First-principles data

| Formula | Symmetry | Method | Remark | Most negative phonon frequency [cm⁻¹] | Highest lattice vibrational frequency [cm⁻¹] |
|---|---|---|---|---|---|
| Y2(SO4)3 | Pbcn | r2SCAN meta-GGA | has imaginary modes | -20 | 1274 |